Computed values

[r2SCAN+rVV10] rock-salt lead(II) selenide in Fm-3m, tungsten-for-lead substitution (W_Pb): Bader charge of the W atom (defect charge +4) = 1.60 e, Bader charge of the W atom (defect charge +3) = 1.52 e, Bader charge of the W atom (defect charge +2) = 1.41 e, Bader charge of the W atom (defect charge +1) = 1.26 e